First-principles data

When AgCo in P3m1, no. 156 (spins alternating (11-20) planes) is calculated with LDA, the magnetization M is 0.00 Bohr magnetons per atom. We ran PBE+U on F₁₂NaRb₂V₃ in R-3m, no. 166 and found that its magnetization M is 0.33 Bohr magnetons per atom. We ran WC on CdCuF4 in P4/mmm (remark: not the ground state) and found that its magnetization M is 0.00 Bohr magnetons per atom. When MnS2 in Pnnm (+0.75% uniaxial strain along [100]) is calculated with AM05, the magnetization M is 0.00 Bohr magnetons per atom. When MnSe in P6₃/mmc, no. 194 (-0.5% uniaxial strain along [0001]) is calculated with LDA, the magnetization M is 0.00 Bohr magnetons per atom. When IrK₂MoO₆ in P4/mmm, no. 123 is calculated with AM05, the magnetization M is 0.08 Bohr magnetons per atom. When As₂Fe₂K in I4/mmm, no. 139 is calculated with SCAN, the magnetization M is 0.48 Bohr magnetons per atom. When NiAs-type MnTe is calculated with PBEsol, the magnetization M is 0.00 Bohr magnetons per atom. When Fe₆O₁₂W in P1, no. 1 is calculated with r²SCAN, the magnetization M is 0.00 Bohr magnetons per atom. We ran r2SCAN+rVV10 on ilmenite-type MnO₃Sn in R-3, no. 148 and found that its magnetization M is 0.00 Bohr magnetons per atom. When Eu₂P₆Sn₂Sr₃ in Pbam, no. 55 is calculated with PBE+U, the magnetization M is 1.08 Bohr magnetons per atom. We ran PBEsol on MnCoPt3Ni3 in P-4m2 and found that its magnetization M is 1.12 Bohr magnetons per atom.